HfTiTa2O8 (space group I4/mmm) was studied in DFT-PBEsol (remark: doubtful: the cell and its end members may not have kept one structure), where its mixing energy relative to HfTaO4 and TiTaO4 in the P4/mmm structure equals -12.12 meV atom⁻¹. Within DFT (LDA), a free-standing 2D crystal of tetragonal zinc iodide (ZnI2) (space group P42/nmc) (1 ML) is found to have a cleaving energy of 0.16 J/m2.